Simulation summary

According to r2SCAN, Re2WScB2 (space group P-62m, hexagonal) (ISPIN = 1) has a theoretical band gap of 0.0 eV.
According to r2SCAN, Be5ZnN4 (space group R3m, rhombohedral) has a formation energy of -1.0 eV/atom.
At the r²SCAN+D4 level, gold(I,III) chloride (space group P-1, triclinic) shows a net magnetic moment of 0.0 μB/atom.
According to r²SCAN+rVV10, RhCuK2Br6 (space group R-3, rhombohedral) (ISPIN = 1) has a formation energy of -1.1 eV/atom.
In experiments on MnCoCs2F6 (12R, R-3m), the Curie-Weiss temperature is -61 K. According to r²SCAN+rVV10 fit to orders, MnCoCs2F6 (space group I4/mmm, tetragonal) (transition: Curie) has a Curie-Weiss temperature by the fit to orders of -225 K, a magnon bandwidth by the fit to orders of 39 meV and a spin-wave stiffness by the fit to orders of 341 meV Å².
At the r2SCAN level, Mo2Nb2InO6 (space group P4/mbm, tetragonal) shows a formation energy of -2.0 eV/atom.
In the lab, Y2Ti2O5S2 (I4/mmm) shows a band gap of 1.9 eV. At the HSE06 level, Y2Ti2O5S2 (space group I4/mmm) shows a theoretical least direct gap of 1.98 eV, a density of 4.30 g/cm³ and an energy above competing phases of -36 meV/atom.
At the HSE06 level, PdLiNaH4 (space group Pmmm, orthorhombic) shows a theoretical least direct gap of 1.55 eV, a density of 2.94 g/cm³ and an energy above competing phases of 19 meV/atom.
According to r²SCAN+rVV10, BiAs2Te3I3 (space group R3, rhombohedral) has a net magnetic moment of 0.0 μB/atom.
According to HSE06, KGaGe2Se6 (space group P1) has a theoretical band gap of 2.7 eV.
According to r²SCAN+rVV10, TlAlTe2 (space group C2/m) has a theoretical band gap of 0.9 eV.
According to DD-r²SCANH with spin-orbit coupling, AlInCdTe4 (space group I-4, tetragonal) has a theoretical band gap of 2.1 eV.
At the r2SCAN level, TiAg2BaSe4 (space group P2/c, monoclinic) shows a net magnetic moment of 0.0 μB/atom.
According to r2SCAN, RuAsS (space group Fdd2, orthorhombic) has a net magnetic moment of 0.0 μB/atom.
According to r2SCAN, half-Heusler LiCdAs (space group F-43m) has a theoretical least direct gap of 0.44 eV.
According to r²SCAN+U, Fe3ZnO6 (space group P1, triclinic) has a density of 5.42 g/cm³ and an energy above competing phases of 78 meV/atom.
According to PBE, Co3FeSc2P2 (space group Amm2, orthorhombic) has a volume of 14 Å³/atom.
According to PBE, MnRb4Se3 (space group Cc, monoclinic) has a largest atomic moment of 4.07 μB, a magnetisation of 0.00 T and a lead of parallel spins over the best other order of -3 meV per magnetic atom.
At the r²SCAN+D3 level, CsAgBi2S4 (space group Cmc21) shows a density of 5.83 g/cm³ and an energy above competing phases of 23 meV/atom.
In experiments on B2O3 (α, hexagonal, P3121), the formation enthalpy is -302 kcal/mol, or -2.62 eV/atom (298 K). At the HSE06 level, boron oxide (space group P41212, tetragonal) shows a formation energy of -2.5 eV/atom.
At the PET-MAD, harmonic (on a structure that the potential relaxed and DFT didn't) level, GaPd2LiO6 (space group C2/m, monoclinic) shows a lowest optical phonon at Γ (negative if imaginary) by a learned potential of 115 cm⁻¹, a highest phonon at Γ without the LO shift by a learned potential of 576 cm⁻¹, a lowest phonon among the waves that double the cell (negative if imaginary) by a learned potential of 38 cm⁻¹, a most imaginary phonon (negative, or 0 if there is none) by a learned potential of 0 cm⁻¹, a top of the phonon spectrum by a learned potential of 613 cm⁻¹ and a mean phonon frequency by a learned potential of 377 cm⁻¹.
According to r²SCAN+U, TcNiF6 (space group P21/c, monoclinic) has a volume of 13 Å³/atom.
At the r²SCAN+rVV10 level, PaOF3 (space group Immm, orthorhombic) shows a net magnetic moment of 0.0 μB/atom.
At the PBE level, CuZrSiP (space group P4/nmm, tetragonal) shows a bulk modulus of 140 GPa.